{"formula": "cubic RbNa2P (rubidium sodium phosphide)", "sg": "Fm-3m", "xc": "r2SCAN+rVV10", "magnetic moment per atom [Bohr magnetons per atom]": 0.0}
{"formula": "monoclinic Sr2Ti3O8 (strontium titanium oxide)", "sg": "C2/m", "xc": "r²SCAN", "magnetic moment per atom [Bohr magnetons per atom]": 0.0}